{"compound": "Ga₂O₃ (gallium oxide)", "space_group": "R-3c", "system": "α-Al2O3 structure type, tensile axis ∥ [10-10], other σij = 0", "method": "r²SCAN", "small-strain Young's modulus [GPa]": 300}